Calculated properties

We ran DFT (r2SCAN) on W₂IrCo₂Si₄ (P3m1) and found that its cell volume per atom is 14.6 Å³ per atom. We ran HSE06+BSE on ordered CdAlSi₀.₅Ge₀.₅O₄F (C2) (-0.8% [010] uniaxial strain) and found that its refractive index at λ = 589 nm from the Bethe–Salpeter equation is 1.859. We ran r2SCAN+D3(BJ) on SiSeS (Pccm) and found that its theoretical bandgap is 2.24 eV. We ran DFT (r2SCAN) on TiSi₃O₈ (P2/m) and found that its a-axis length is 4.285 Å, its cell parameter along the b axis is 2.732 Å, its cell length c is 8.650 Å, its density ρ is 4.265 g/cc, its mean nearest-neighbor separation is 1.797 Å and its conventional-cell β is 90.11 °. We ran DFT-PBEsol on V₂Cr₂Al₅ (Immm) and found that its magnetization M is 0.20 Bohr magnetons per atom. We ran optB86b-vdW on IrAgCu₂ (P2/m) and found that its cell volume per atom is 13.8 Å³ per atom. We ran MACE-MPA-0 (machine-learned potential) on LiCoN (Pmn2₁) (+4.5% biaxial strain in (010), no Poisson relaxation) and found that its strain energy per atom is 23.05 meV/atom and its average in-plane stress (tensile positive) is 7.561 GPa. When perovskite SrSnO₃ (Pnma) (+3.6% shear, axes [001] and [010]) is calculated with PET-OMat-S+D3(BJ) (machine-learned potential), the strain energy per atom is 4.238 meV/atom and the shearing stress is 2.782 GPa.